Computed values

MgFeCr3AlO8 [R3m] was studied in SCAN+rVV10 (remark: not the ground state), where its near-Fermi-level density of states (DOS, window half-width ≈ 0.4 eV) equals 0.195 states/eV per atom, its degree of spin polarisation around EF equals -100 % and its largest local magnetic moment (spin contribution) equals 3.634 μB.
PbTe4Zn2 [Fmm2] was studied in DFT (LDA), where its near-Fermi-level density of states (DOS, window half-width ≈ 0.4 eV) equals 0.344 states/eV per atom.